First-principles data

1. amorphous SiO2 with 4.1 OH per nm², band of the rock of CH3 bonded to N (the 3rd highest in wavenumber of 3 such; 4 modes per cell) at the reacting site before the step O-H* + O-Hf(C5H5)(NMe2)2* → (O)2Hf(C5H5)(NMe2)* + HNMe2 (earlier: HfCp(NMe2)3 binds at O-H and loses NMe2 as HNMe2), 1.5 nm² cell: PBEsol (remark: such values missed their lab check in r2SCAN+rVV10; one small patch, and a learned potential made the glass) intensity-weighted ⟨ν̃_harm⟩ 1031 cm⁻¹
2. NiCl$_2$(10-14) facet, reaction Ni(DME)* + 2 Cl* → Ni vacancy + NiCl2(DME)(g) (DME = 1,2-dimethoxyethane) at a top Ni atom (originally bonded to 5 Cl), 1.44 nm² cell: RPBE//r2SCAN+rVV10 (remark: not checked against measurements) desorption energy (E$_{des}$) of the etch product 0.72 eV
3. MgCl$_2$(10-14) facet, reaction Mg(hfac)2* → Mg vacancy + Mg(hfac)2(g) at a top Mg atom (originally bonded to 5 Cl), 1.56 nm² cell: HSE06-D3(BJ)//r2SCAN+rVV10 (remark: not checked against measurements) desorption energy (E$_{des}$) of the etch product 2.12 eV
4. first transition state in the aqueous cleavage of the Si-O bond of Si(OH)2-O in the ring Si(OH)2O(SiH2O) (a cluster model of strained SiO2) by HF, 3 further explicit waters, etchant at 1 mol/L, associative path; at this point: Si-F forms: ωB97M-V/SMD//B3LYP-D4 Wiberg bond order between the central Si and the leaving O 0.63, net atomic charge of the silicon centre from intrinsic atomic orbitals 1.91 e, IAO charge on the leaving O -1.06 e, Si-F WBO (bond being formed) 0.13